{"compound": "PdTi₆Sb", "space_group": "Pm3̄", "method": "LDA", "mean atomic volume [Å3/atom]": 15.8}
{"compound": "Ga₅Ni₂La", "space_group": "Immm", "method": "r2SCAN+rVV10", "E_f [eV atom⁻¹]": -0.58}
{"compound": "GaCu₂Mn", "space_group": "Fm3̄m", "method": "PBEsol", "bulk modulus K [GPa]": 142}
{"compound": "SnHfS₄", "space_group": "P3m1", "system": "lanthanum substituting for hafnium (La_Hf) (site 1 of 2), 1 in 6", "method": "r2SCAN+D3(BJ)", "substitution energy E_sub [eV]": 0.81}
{"compound": "Ga₂CrSb₂", "space_group": "Ibam", "system": "(010)-oriented surface, 17.5 Å film", "method": "r2SCAN", "surface energy σ [J m-2]": 0.48}
{"compound": "GeSiN₂O", "space_group": "Pmm2", "system": "sulfur substituting for nitrogen (S_N) (next to 1 Ge and 2 Si), 1 in 16", "method": "PBEsol", "total magnetic moment per cell [Bohr magnetons]": 1, "maximum spin magnetic moment on a single atom [Bohr magnetons]": 0.149}
{"compound": "GaAuAg₂F₆", "space_group": "C2/m", "system": "neutral interstitial oxygen atom (Oᵢ), 30-atom cell", "method": "PBEsol+U", "total magnetic moment per cell [Bohr magnetons]": 2, "maximum spin magnetic moment on a single atom [Bohr magnetons]": 0.651}
{"compound": "Nb3WSe8", "system": "neutral Se vacancy (site 3 of 4) in a sheet, 36-atom cell, from the pure elements", "method": "r2SCAN", "formation enthalpy [eV]": 2.05}
{"compound": "Sn₂HfS₂Se₄", "space_group": "C2/m", "system": "nanosheet, 1 layer", "method": "r2SCAN+D3(BJ)", "E_f [eV atom⁻¹]": -0.75}
{"compound": "Hg₂Cd₂STe₃", "space_group": "Pmm2", "system": "neutral interstitial copper atom (Cuᵢ), 32-atom cell, from the pure elements", "method": "PET-OMat-S+D3(BJ) (machine-learned potential)", "formation enthalpy [eV]": 1.03}
{"compound": "K3Mn2O8", "space_group": "R-3m", "system": "neutral K vacancy (6-fold site), 26-atom cell", "method": "r2SCAN+rVV10", "electronic DOS in a window of about ±0.4 eV centered on the Fermi energy [states/eV per atom]": 0.296, "spin polarization ratio near the Fermi energy [%]": 67.17, "total magnetic moment per cell [Bohr magnetons]": 0.999, "maximum spin magnetic moment on a single atom [Bohr magnetons]": 0.426}
{"compound": "Ga₆Ta₁₀N", "space_group": "P3̄1m", "system": "cadmium substituting for gallium (Cd_Ga), 1 in 12", "method": "PBEsol", "remark": "doubtful: the average over energy may be far from the value at the Fermi level itself, and can even change the other way", "electronic DOS in a window of about ±0.4 eV centered on the Fermi energy [states/eV per atom]": 0.440}
{"compound": "ordered Ga₀.₈₇₅Al₀.₁₂₅P", "space_group": "Cm", "system": "neutral phosphorus vacancy (V_P) (site 1 of 8), 32-atom cell", "method": "r2SCAN+D3(BJ)", "computed HOMO-LUMO gap [eV]": 0.000}
{"compound": "MgK₂H₄", "space_group": "I4/mmm", "system": "(001)-oriented surface, 6.7 Å film", "method": "PBEsol+D3", "electron affinity (EA) [eV]": 0.68}
{"compound": "In8Bi4Se3S", "space_group": "C222", "method": "HISS", "computed electronic band gap [eV]": 0.00}
{"compound": "Cd₈Te₃Se₄S", "space_group": "P3m1", "method": "PET-OMAD-S+D3(BJ) (machine-learned potential)", "mean atomic volume [Å3/atom]": 28.8}